Calculated properties

Compound; Space group; Case; Functional; Calculated bandgap [eV]
Ba2PdGe3; Fmmm; -; r2SCAN meta-GGA; 0.0
La16RuO16Se3S8; Cm; -; HSE06 hybrid DFT; 2.0
Ba2AuBi; Fm-3m; -; G0W0 with spin-orbit coupling; 0.8
cesium trivanadate; P21/m; start: r²SCAN; GW (G₀W₀@r²SCAN); 3.6
LiCuAl2Te4; I-42m; -; HSE06 hybrid DFT; 1.9
GeV2O6; P42/mnm; -; HSE06 hybrid DFT; 2.7
SrInP; P4/nmm; -; r²SCAN+rVV10; 0.0
orthorhombic CaVO3; Pnma; -; HSE06 hybrid DFT; 1.7